Simulation summary

ScGaO₃ (R3̄) by MACE-MPA-0+D3(BJ) (machine-learned potential) → volume 11.6 Å³ per atom